First-principles data

derived from HSE06, and from the study of self-trapping (r²SCAN, with the carrier's self-interaction removed), with any spin-orbit correction run on Sr₃(BO₃)As in P6₃/mmc finished: calculated energy gap, corrected for any spin-orbit coupling, minus the depth of the self-trapped hole (STH) state measured from the VBM = 2.10 eV
DFT (r2SCAN) run on Sr₇CoTi₆Ir₂O₂₄ in Cm finished: shear modulus μ = 86 GPa, Young's modulus = 221 GPa
DFT (r2SCAN) run on D019 Co₃Pt finished: rms group velocity of electrons at the Fermi energy = 5.59 10⁵ m/s, plasma energy along the a direction = 5.38 eV, Drude plasma frequency for E ∥ b = 5.38 eV, Drude plasma frequency for E ∥ c = 6.27 eV
DFT (r2SCAN) run on Ti6GaC4 in Cmcm finished: shear modulus μ = 141 GPa, Young's modulus = 343 GPa
DFT (r2SCAN) run on zircon-type ScPO₄ finished: formation energy from the elements = -3.16 eV atom⁻¹
r²SCAN+rVV10 run on spinel MgSc₂Te₄(100) surface finished: surface energy = 0.59 J/m2
DFT (r2SCAN) run on CaFe₂B₆ in Immm finished: volume per atom = 8.9 Å³/atom
DFT (r2SCAN) run on LaAlGe in I4₁md finished: formation energy from the elements = -0.80 eV atom⁻¹
r²SCAN+U run on Sr16Mn8O29 in P1 finished: density ρ = 5.23 g/cm3, E_compound − E_competing phases = 0 meV/atom
a search for hops corrected in HSE06 (with a learned potential, which alone relaxed some or all structures) run on InAlO3 in P63/mmc (remark: here with no correction for the supercell's size) finished: HSE06 hybrid-functional 3D percolation barrier for oxygen vacancy hopping = 1.63 eV
DFT (r2SCAN) run on hibonite (CaAl₁₂O₁₉), (101̄0)-oriented surface finished: surface energy = 2.11 J/m2
r²SCANh run on rock-salt YN in Fm3̄m finished: calculated bandgap = 1.14 eV; vs experiment: band gap 1.5 eV